When the band of the O-H stretch of weakly hydrogen-bonded OH bonded to Si (the lower in wavenumber of 2 such; 2 modes per cell) at the reacting site before the step O-SiMe3* + Sn(NMe2)4 → O-Sn(NMe2)3* + SiMe3(NMe2) (earlier: SiMe3(NMe2) binds at O-H and loses NMe2 as HNMe2) on α-cristobalite SiO2(101) surface with 4.9 single silanol groups per nm² (1.6 nm² surface cell) is calculated with r2SCAN+rVV10, the average length of the stretching bonds is 0.968 angstrom, the Cartesian harmonic force constant k coupling the two atoms along their bond is 47.1 eV/Å² and the H···O hydrogen bond distance is 2.32 angstrom.
When the band of the symmetric C-H stretch of CH3 bonded to N (mixed with the C-H stretch of CH3 bonded to N; 2 modes per cell) at the reacting site after the step N-H* + Mo(NtBu)2(NMe2)2 → N-Mo(NtBu)2(NMe2)* + HNMe2 on β-Si3N4(0001) with 6.0 NH2/nm² and 6.0 NH/nm² (1.5 nm² surface cell) is calculated with PBEsol (remark: the product may have lower forms), the average length of the stretching bonds is 1.112 angstrom.
We ran rev-vdW-DF2 on the band of the Si-H stretch of SiH bonded to three Si (mixed with the Ge-H stretch of GeH3 bonded to Si; 3 modes per cell) at the reacting site after the step Ge2H6(g) → GeH3* + GeH3* (at two bonded surface atoms (bare Si and bare Ge)) on otherwise H-covered Si(110) (1.3 nm² cell) (remark: the product may have lower forms) and found that its average length of the stretching bonds is 1.504 angstrom.